Simulation summary

r2SCAN+rVV10 run on cubic MgScNi4 (F-43m), Co dopant on a Ni site, substitution level 1/16 (remark: doubtful: it includes the strain energy of another functional's geometry) finished: energy of substitution = 0.47 eV
PET-MAD-S 1.6 (machine-learned potential) run on orthorhombic MgSc2In (Cmcm), Cd dopant on an In site, substitution level 1/12 finished: energy of substitution = 0.58 eV
SevenNet-l3i5 (machine-learned potential) run on hexagonal Sc3SnN2 (P6_3/mmc), P dopant on a N site, substitution level 1/12 finished: energy of substitution = 1.18 eV
DFT (PBEsol) run on tetragonal La2RuNi3Si4 (P-4m2), Cu dopant on a Ru site, substitution level 1/4 finished: energy of substitution = 0.83 eV
HSE06+D3(BJ) run on monoclinic AsSe2 (C2/m), P dopant on a Se site (site 3 of 4), substitution level 1/24 (remark: doubtful: it includes the strain energy of another functional's geometry) finished: energy of substitution = 0.81 eV
r2SCAN+D3(BJ) run on rhombohedral Bi3Se4 (R-3m), Al dopant on a Bi site (site 2 of 2), substitution level 1/12 finished: energy of substitution = -0.41 eV
DFT (r2SCAN) run on D024 TiPd3 (P63/mmc), Mn substituting for Pd (site 2 of 2), 1 in 36 finished: energy of substitution = 0.72 eV
MS-PBEl run on keatite (SiO2) (P43212), F substituting for O (site 1 of 3), 1 in 24 (remark: doubtful: it includes the strain energy of another functional's geometry) finished: energy of substitution = 2.86 eV
TM run on WSTe, Bi dopant on a Te site in a sheet, substitution level 1/12 (remark: doubtful: it includes the strain energy of another functional's geometry) finished: energy of substitution = 1.57 eV
MACE-MPA-0 (machine-learned potential) run on orthorhombic TaMoIr2Co4 (Amm2), Cr dopant on a Mo site, substitution level 1/4 finished: energy of substitution = 0.48 eV
r2SCAN+rVV10 run on trigonal BaLaNi2As2 (P-3m1), Pb dopant on an As site, substitution level 1/8 finished: energy of substitution = 2.25 eV
hybrid DFT (HSE06) run on Zr2TiIn (P4/mmm), Ta substituting for Zr, 1 in 16 finished: energy of substitution = 0.54 eV
DFT (r2SCAN) run on cubic Ca2AuGa (Fm-3m), Si dopant on a Ga site, substitution level 1/8 finished: energy of substitution = 0.11 eV
DFT (r2SCAN) run on tetragonal Ca2In5Ga (I4/mmm), Pb dopant on an In site (next to 4 Ca, 2 Ga and 6 In), substitution level 1/20 finished: energy of substitution = 0.09 eV
SevenNet-0 (machine-learned potential) run on cubic Y6Pt13Ga4 (Im-3m), Ni dopant on a Pt site (next to 6 Y), substitution level 1/26 finished: energy of substitution = 1.75 eV
hybrid DFT (HSE06) run on rhombohedral PbSnO3 (R-3), Sb dopant on a Sn site, substitution level 1/8 (remark: doubtful: it includes the strain energy of another functional's geometry) finished: energy of substitution = 2.48 eV